Calculated properties

| Formula | Symmetry | System | Functional | Remark | Result |
|---|---|---|---|---|---|
| Ta2Nb5Rh | I4/mmm, #139 | V_Rh[0], 32-atom supercell | r²SCAN+SOC | - | mean density of states in a window of roughly ±0.4 eV centred on EF 0.895 states/eV per atom |
| Rh2CuSi | P4/mmm, #123 | - | HSEsol | - | mean density of states in a window of roughly ±0.4 eV centred on EF 0.273 states/eV per atom |
| Ag4Pd2InSb | Immm, #71 | - | optB86b-vdW | - | mean density of states in a window of roughly ±0.4 eV centred on EF 0.373 states/eV per atom |
| Ti3Fe2In | P4/mmm, #123 | - | BEEF-vdW | - | mean density of states in a window of roughly ±0.4 eV centred on EF 0.753 states/eV per atom |
| Ca5Ga3 | Fmmm, #69 | - | GGA-PBEsol | doubtful: the average over energy may be far from the value at the Fermi level itself, and can even change the other way | mean density of states in a window of roughly ±0.4 eV centred on EF 0.867 states/eV per atom |
| InAl2C | P63/mmc | Pb substituting for In, 1 in 8 | r²SCAN | - | mean density of states in a window of roughly ±0.4 eV centred on EF 0.148 states/eV per atom |
| Cs2UI6 | Fm-3m, #225 | - | r²SCAN | doubtful | mean density of states in a window of roughly ±0.4 eV centred on EF 0.445 states/eV per atom; spin polarization P close to the Fermi level 100 % |
| B2 YIn | - | - | HSEsol | - | mean density of states in a window of roughly ±0.4 eV centred on EF 0.446 states/eV per atom |